r2SCAN+rVV10 gives a pristine Sn-Al bond near the interface of non-crystalline Al2O3 on SnO(001) (0.7 Å into the SnO from interface 1, at a site bonded to 1 Al + 4 O) (remark: one site in one model; shallow levels aren't counted) a lowest-energy charge state over the entire SnO bandgap of 0.00 e.